Computed values

Task: estimate the r²SCAN result for diffusion of interstitial magnesium in rutile titania (q = +2) (remark: this method missed its lab check).
Answer: energy barrier to migration along [0 0 1] 0.38 eV